First-principles data

MgCr5S8 (space group I-4m2) by r2SCAN+U and HSE06 → highest thickness-shear piezoelectric coupling K² 1.7 %, max. e31,f (clamped film) 0.26 C m⁻², highest figure of merit for piezoelectric energy harvesting 0.7 GPa
Mg2CdO3 (space group Cc) by r2SCAN → highest thickness-shear piezoelectric coupling K² 14.2 %, max. e31,f (clamped film) 0.84 C m⁻², highest figure of merit for piezoelectric energy harvesting 11.0 GPa